{"compound": "gas-phase addition W((CH3)3CN)2(N(CH3)2)2 + SiH2Cl2 → W(SiH2ClNC(CH3)3)((CH3)3CN)(N(CH3)2)2Cl", "method": "ωB97M-V//ωB97X-D3(BJ)", "Eckart-barrier tunneling enhancement factor at the highest saddle point at 100 °C": 1, "Eckart-barrier tunneling enhancement factor at the highest saddle point at 200 °C": 1, "Eckart-barrier tunneling enhancement factor at the highest saddle point at 300 °C": 1, "Eckart-barrier tunneling enhancement factor at the highest saddle point at 400 °C": 1}
{"compound": "gas-phase activation of SiH2Cl2 by Rh(Me-amd)(CO)2 to give the oxidative addition product RhH(Me-amd)(SiHCl2)(CO)2", "system": "Me-amd: N,N'-dimethylacetamidinate", "method": "ωB97M-V//ωB97X-D3(BJ)", "Eckart-barrier tunneling enhancement factor at the highest saddle point at 100 °C": 1, "Eckart-barrier tunneling enhancement factor at the highest saddle point at 200 °C": 1, "Eckart-barrier tunneling enhancement factor at the highest saddle point at 300 °C": 1, "Eckart-barrier tunneling enhancement factor at the highest saddle point at 400 °C": 1}
{"compound": "gas-phase protolysis Rh(acac)(cod) + (CH3)2NNH2 → Rh(CH3N(CH3)NH)(cod) + Hacac", "system": "Hacac: acetylacetone (enol), acac: acetylacetonate, cod: 1,5-cyclooctadiene", "method": "ωB97M-V//ωB97X-D3(BJ)", "Eckart-barrier tunneling enhancement factor at the highest saddle point at 100 °C": 1, "Eckart-barrier tunneling enhancement factor at the highest saddle point at 200 °C": 1, "Eckart-barrier tunneling enhancement factor at the highest saddle point at 300 °C": 1, "Eckart-barrier tunneling enhancement factor at the highest saddle point at 400 °C": 1}
{"compound": "reaction of SiF(NH2)3 with NH3 to form Si(NH2)4 and HF in the gas phase", "method": "ωB97M-V//ωB97X-D3(BJ)", "Eckart-barrier tunneling enhancement factor at the highest saddle point at 100 °C": 1.1, "Eckart-barrier tunneling enhancement factor at the highest saddle point at 200 °C": 1, "Eckart-barrier tunneling enhancement factor at the highest saddle point at 300 °C": 1, "Eckart-barrier tunneling enhancement factor at the highest saddle point at 400 °C": 1}
{"compound": "gas-phase protolysis TaH2Cp2(OH) + H2O → TaHCp2(OH)2 + H2", "method": "ωB97M-V//ωB97X-D3(BJ)", "Eckart-barrier tunneling enhancement factor at the highest saddle point at 100 °C": 2.2, "Eckart-barrier tunneling enhancement factor at the highest saddle point at 200 °C": 1.6, "Eckart-barrier tunneling enhancement factor at the highest saddle point at 300 °C": 1.4, "Eckart-barrier tunneling enhancement factor at the highest saddle point at 400 °C": 1.3}
{"compound": "reaction of Sn(CH3)2(NH2)2 with NH3 to form Sn(CH3)(NH2)3 and CH4 in the gas phase", "method": "ωB97M-V//ωB97X-D3(BJ)", "Eckart-barrier tunneling enhancement factor at the highest saddle point at 100 °C": 5.1, "Eckart-barrier tunneling enhancement factor at the highest saddle point at 200 °C": 2.4, "Eckart-barrier tunneling enhancement factor at the highest saddle point at 300 °C": 1.8, "Eckart-barrier tunneling enhancement factor at the highest saddle point at 400 °C": 1.5}
{"compound": "reaction of WH(O)Cl3 with H2 to form WH2(O)Cl2 and HCl in the gas phase", "method": "ωB97M-V//ωB97X-D3(BJ) (ωB97X-V for some structures)", "Eckart-barrier tunneling enhancement factor at the highest saddle point at 100 °C": 1.4, "Eckart-barrier tunneling enhancement factor at the highest saddle point at 200 °C": 1.2, "Eckart-barrier tunneling enhancement factor at the highest saddle point at 300 °C": 1.1, "Eckart-barrier tunneling enhancement factor at the highest saddle point at 400 °C": 1.1}
{"compound": "the gas-phase ligand exchange TaBr5 + GeH4 → TaHBr4 + GeH3Br", "method": "ωB97M-V//ωB97X-D3(BJ)", "Eckart-barrier tunneling enhancement factor at the highest saddle point at 100 °C": 1, "Eckart-barrier tunneling enhancement factor at the highest saddle point at 200 °C": 1, "Eckart-barrier tunneling enhancement factor at the highest saddle point at 300 °C": 1, "Eckart-barrier tunneling enhancement factor at the highest saddle point at 400 °C": 1}
{"compound": "gas-phase metathesis CpMo(CO)₂(C₃H₅) + AlH(CH3)2 → CpMo(CO)₂H + Al(CH2CHCH2)(CH3)2", "method": "ωB97M-V//ωB97X-D3(BJ)", "Eckart-barrier tunneling enhancement factor at the highest saddle point at 100 °C": 1, "Eckart-barrier tunneling enhancement factor at the highest saddle point at 200 °C": 1, "Eckart-barrier tunneling enhancement factor at the highest saddle point at 300 °C": 1, "Eckart-barrier tunneling enhancement factor at the highest saddle point at 400 °C": 1}
{"compound": "reaction of WO2ClI with HI to form WO2I2 and HCl in the gas phase", "method": "ωB97M-V//ωB97X-D3(BJ)", "Eckart-barrier tunneling enhancement factor at the highest saddle point at 100 °C": 1.3, "Eckart-barrier tunneling enhancement factor at the highest saddle point at 200 °C": 1.2, "Eckart-barrier tunneling enhancement factor at the highest saddle point at 300 °C": 1.1, "Eckart-barrier tunneling enhancement factor at the highest saddle point at 400 °C": 1.1}
{"compound": "gas-phase protolysis Ni(CH2CHCH2)Cp + HBr → NiCpBr + CH3CHCH2", "method": "ωB97M-V//ωB97X-D3(BJ)", "Eckart tunneling correction factor at 100 °C for the highest transition state on the triplet path": 1, "Eckart tunneling correction factor at 200 °C for the highest transition state on the triplet path": 1, "Eckart tunneling correction factor at 300 °C for the highest transition state on the triplet path": 1, "Eckart tunneling correction factor at 400 °C for the highest transition state on the triplet path": 1}
{"compound": "homogeneous gas reaction RhH(CO)4 + SiHCl → Rh(SiH2Cl)(CO)4 (bond insertion)", "method": "ωB97M-V//ωB97X-D3(BJ)", "Eckart-barrier tunneling enhancement factor at the highest saddle point at 100 °C": 1.1, "Eckart-barrier tunneling enhancement factor at the highest saddle point at 200 °C": 1.1, "Eckart-barrier tunneling enhancement factor at the highest saddle point at 300 °C": 1, "Eckart-barrier tunneling enhancement factor at the highest saddle point at 400 °C": 1}
{"compound": "gas-phase ligand exchange between GeH4 and BCl3 to form GeH3Cl and BHCl2", "method": "ωB97M-V//ωB97X-D3(BJ)", "Eckart-barrier tunneling enhancement factor at the highest saddle point at 100 °C": 1.1, "Eckart-barrier tunneling enhancement factor at the highest saddle point at 200 °C": 1, "Eckart-barrier tunneling enhancement factor at the highest saddle point at 300 °C": 1, "Eckart-barrier tunneling enhancement factor at the highest saddle point at 400 °C": 1}
{"compound": "gas-phase abstraction reaction between Ir(Me-amd)(CO)2 and hydrogen atoms producing Ir(CH3NC(CH2)NCH3)(CO)2 plus H2", "system": "Me-amd: N,N'-dimethylacetamidinate", "method": "ωB97M-V//ωB97X-D3(BJ)", "Eckart-barrier tunneling enhancement factor at the highest saddle point at 100 °C": 5, "Eckart-barrier tunneling enhancement factor at the highest saddle point at 200 °C": 2.6, "Eckart-barrier tunneling enhancement factor at the highest saddle point at 300 °C": 1.9, "Eckart-barrier tunneling enhancement factor at the highest saddle point at 400 °C": 1.6}
{"compound": "homogeneous gas reaction GeH4 + SiHCl → GeH3SiH2Cl (bond insertion)", "method": "ωB97M-V//ωB97X-D3(BJ)", "Eckart-barrier tunneling enhancement factor at the highest saddle point at 100 °C": 1.2, "Eckart-barrier tunneling enhancement factor at the highest saddle point at 200 °C": 1.1, "Eckart-barrier tunneling enhancement factor at the highest saddle point at 300 °C": 1.1, "Eckart-barrier tunneling enhancement factor at the highest saddle point at 400 °C": 1}
{"compound": "the gas-phase ligand exchange RhCl3 + SiH(CH3)3 → RhHCl2 + SiCl(CH3)3", "method": "ωB97M-V//ωB97X-D3(BJ)", "Eckart tunneling correction factor for the highest transition state on the singlet pathway at 100 °C": 1, "Eckart tunneling correction factor for the highest transition state on the singlet pathway at 200 °C": 1, "Eckart tunneling correction factor for the highest transition state on the singlet pathway at 300 °C": 1, "Eckart tunneling correction factor for the highest transition state on the singlet pathway at 400 °C": 1}
{"compound": "the gas-phase abstraction MoH2(EtCp)2 + CH3 → MoH2(cyclo[C(CH2CH2)CHCHCHCH])(EtCp) + CH4", "method": "ωB97M-V//ωB97X-D3(BJ)", "Eckart-barrier tunneling enhancement factor at the highest saddle point at 100 °C": 16, "Eckart-barrier tunneling enhancement factor at the highest saddle point at 200 °C": 4.8, "Eckart-barrier tunneling enhancement factor at the highest saddle point at 300 °C": 2.8, "Eckart-barrier tunneling enhancement factor at the highest saddle point at 400 °C": 2.1}
{"compound": "gas-phase ligand exchange AlH(CH3)2 + Si(CH3)3(N(CH3)2) → Al(N(CH3)2)(CH3)2 + SiH(CH3)3", "method": "ωB97M-V//ωB97X-D3(BJ)", "Eckart-barrier tunneling enhancement factor at the highest saddle point at 100 °C": 1, "Eckart-barrier tunneling enhancement factor at the highest saddle point at 200 °C": 1, "Eckart-barrier tunneling enhancement factor at the highest saddle point at 300 °C": 1, "Eckart-barrier tunneling enhancement factor at the highest saddle point at 400 °C": 1}
{"compound": "the gas-phase protolysis SiH2I2 + PH3 → PH2SiH2I + HI", "method": "ωB97M-V//ωB97X-D3(BJ)", "Eckart-barrier tunneling enhancement factor at the highest saddle point at 100 °C": 1.7, "Eckart-barrier tunneling enhancement factor at the highest saddle point at 200 °C": 1.4, "Eckart-barrier tunneling enhancement factor at the highest saddle point at 300 °C": 1.2, "Eckart-barrier tunneling enhancement factor at the highest saddle point at 400 °C": 1.2}
{"compound": "reaction of Sn(CH3)3F with HF to form Sn(CH3)2F2 and CH4 in the gas phase", "method": "ωB97M-V//ωB97X-D3(BJ)", "Eckart-barrier tunneling enhancement factor at the highest saddle point at 100 °C": 2.2, "Eckart-barrier tunneling enhancement factor at the highest saddle point at 200 °C": 1.6, "Eckart-barrier tunneling enhancement factor at the highest saddle point at 300 °C": 1.4, "Eckart-barrier tunneling enhancement factor at the highest saddle point at 400 °C": 1.3}
{"compound": "gas-phase Br/N(CH3)2 exchange between NbBr5 and Al(N(CH3)2)3 yielding Nb(N(CH3)2)Br4 and Al(N(CH3)2)2Br", "method": "ωB97M-V//ωB97X-D3(BJ)", "Eckart-barrier tunneling enhancement factor at the highest saddle point at 100 °C": 1, "Eckart-barrier tunneling enhancement factor at the highest saddle point at 200 °C": 1, "Eckart-barrier tunneling enhancement factor at the highest saddle point at 300 °C": 1, "Eckart-barrier tunneling enhancement factor at the highest saddle point at 400 °C": 1}
{"compound": "the gas-phase oxidative addition Ru(chd)(CO)2 + PH3 → RuH(PH2)(chd)(CO)2", "system": "chd: 1,3-cyclohexadiene", "method": "ωB97M-V//ωB97X-D3(BJ)", "Eckart-barrier tunneling enhancement factor at the highest saddle point at 100 °C": 1, "Eckart-barrier tunneling enhancement factor at the highest saddle point at 200 °C": 1, "Eckart-barrier tunneling enhancement factor at the highest saddle point at 300 °C": 1, "Eckart-barrier tunneling enhancement factor at the highest saddle point at 400 °C": 1}
{"compound": "the gas-phase silylation Cu(iPr-amd) + Si2Cl6 → Cu(SiCl3) + SiCl3N(C(CH3)(NCH(CH3)2))(CH(CH3)2)", "system": "iPr-amd: N,N'-diisopropylacetamidinate", "method": "ωB97M-V//ωB97X-D3(BJ)", "Eckart-barrier tunneling enhancement factor at the highest saddle point at 100 °C": 1, "Eckart-barrier tunneling enhancement factor at the highest saddle point at 200 °C": 1, "Eckart-barrier tunneling enhancement factor at the highest saddle point at 300 °C": 1, "Eckart-barrier tunneling enhancement factor at the highest saddle point at 400 °C": 1}
{"compound": "the gas-phase protolysis Pt(CH3)2(cod) + H2O2 → Pt(CH3)(OOH)(cod) + CH4", "system": "cod: 1,5-cyclooctadiene", "method": "ωB97M-V//ωB97X-D3(BJ)", "Eckart-barrier tunneling enhancement factor at the highest saddle point at 100 °C": 3.6, "Eckart-barrier tunneling enhancement factor at the highest saddle point at 200 °C": 2.1, "Eckart-barrier tunneling enhancement factor at the highest saddle point at 300 °C": 1.6, "Eckart-barrier tunneling enhancement factor at the highest saddle point at 400 °C": 1.4}
{"compound": "gas-phase ligand exchange between TaF5 and GeH4 to form TaHF4 and GeH3F", "method": "ωB97M-V//ωB97X-D3(BJ)", "Eckart-barrier tunneling enhancement factor at the highest saddle point at 100 °C": 1, "Eckart-barrier tunneling enhancement factor at the highest saddle point at 200 °C": 1, "Eckart-barrier tunneling enhancement factor at the highest saddle point at 300 °C": 1, "Eckart-barrier tunneling enhancement factor at the highest saddle point at 400 °C": 1}
{"compound": "reaction of GeCl2(OCH3)2 with CH3OH to form GeCl(OCH3)3 and HCl in the gas phase", "method": "ωB97M-V//ωB97X-D3(BJ)", "Eckart-barrier tunneling enhancement factor at the highest saddle point at 100 °C": 1, "Eckart-barrier tunneling enhancement factor at the highest saddle point at 200 °C": 1, "Eckart-barrier tunneling enhancement factor at the highest saddle point at 300 °C": 1, "Eckart-barrier tunneling enhancement factor at the highest saddle point at 400 °C": 1}
{"compound": "gas-phase addition reaction of MoOCl3 with N2H4 giving Mo(NH2NH)(OH)Cl3", "method": "ωB97M-V//ωB97X-D3(BJ)", "Eckart-barrier tunneling enhancement factor at the highest saddle point at 100 °C": 11, "Eckart-barrier tunneling enhancement factor at the highest saddle point at 200 °C": 3.8, "Eckart-barrier tunneling enhancement factor at the highest saddle point at 300 °C": 2.4, "Eckart-barrier tunneling enhancement factor at the highest saddle point at 400 °C": 1.9}
{"compound": "gas-phase reaction Co(tmeda)Cl2 + NH2 → Co(CH3N(CH3)CH2CHN(CH3)CH3)Cl2 + NH3", "system": "tmeda: tetramethylethylenediamine", "method": "ωB97M-V//ωB97X-D3(BJ)", "remark": "spin-contaminated", "Eckart-barrier tunneling enhancement factor at the highest saddle point at 100 °C": 1.1, "Eckart-barrier tunneling enhancement factor at the highest saddle point at 200 °C": 1.1, "Eckart-barrier tunneling enhancement factor at the highest saddle point at 300 °C": 1.1, "Eckart-barrier tunneling enhancement factor at the highest saddle point at 400 °C": 1}
{"compound": "reaction of MoF6 with CH3CH2OH to form Mo(CH3CH2O)F5 and HF in the gas phase", "method": "ωB97M-V//ωB97X-D3(BJ)", "Eckart-barrier tunneling enhancement factor at the highest saddle point at 100 °C": 1.1, "Eckart-barrier tunneling enhancement factor at the highest saddle point at 200 °C": 1.1, "Eckart-barrier tunneling enhancement factor at the highest saddle point at 300 °C": 1.1, "Eckart-barrier tunneling enhancement factor at the highest saddle point at 400 °C": 1}
{"compound": "reaction of Ti(OH)I3 with H2O to form Ti(OH)2I2 and HI in the gas phase", "method": "ωB97M-V//ωB97X-D3(BJ)", "Eckart-barrier tunneling enhancement factor at the highest saddle point at 100 °C": 1.8, "Eckart-barrier tunneling enhancement factor at the highest saddle point at 200 °C": 1.4, "Eckart-barrier tunneling enhancement factor at the highest saddle point at 300 °C": 1.3, "Eckart-barrier tunneling enhancement factor at the highest saddle point at 400 °C": 1.2}
{"compound": "the gas-phase protolysis NbF5 + HBr → NbBrF4 + HF", "method": "ωB97M-V//ωB97X-D3(BJ)", "Eckart-barrier tunneling enhancement factor at the highest saddle point at 100 °C": 1, "Eckart-barrier tunneling enhancement factor at the highest saddle point at 200 °C": 1, "Eckart-barrier tunneling enhancement factor at the highest saddle point at 300 °C": 1, "Eckart-barrier tunneling enhancement factor at the highest saddle point at 400 °C": 1}